DFT results

LiAu2PbSn2 in R3m, no. 160 by r²SCAN => electronic DOS in a window of about ±0.2 eV centered on the Fermi energy 0.470 states/eV per atom
PtAgIn4 in P4/mmm, no. 123 by GGA-PBE => electronic DOS in a window of about ±0.2 eV centered on the Fermi energy 0.397 states/eV per atom
NbCr2Si6 in C222, no. 21, +2% (001) biaxial strain by GGA-PBEsol => electronic DOS in a window of about ±0.2 eV centered on the Fermi energy 0.418 states/eV per atom, energy difference ΔE with respect to the unstrained lattice 12.36 meV/atom, mean in-plane normal stress in the tension-positive convention 7.496 GPa
HfV2MoN4 in P2/m, no. 10, -1.6% (001) biaxial strain by GGA-PBE => electronic DOS in a window of about ±0.2 eV centered on the Fermi energy 0.364 states/eV per atom, energy difference ΔE with respect to the unstrained lattice 9.570 meV/atom, mean in-plane normal stress in the tension-positive convention -9.913 GPa